{"formula": "RuCoPdSi6", "sg": "#107", "xc": "MACE-MPA-0 (machine-learned potential)", "formation energy [eV/atom]": -0.33}
{"formula": "CSiO4", "sg": "#65", "xc": "PBE", "formation energy [eV/atom]": -0.89}
{"formula": "Hf3Zr2S10", "sg": "P-3m1", "xc": "PBE+D3(BJ)", "formation energy [eV/atom]": -1.70}
{"formula": "AuIn4", "sg": "#139", "xc": "PBE", "formation energy [eV/atom]": -0.06}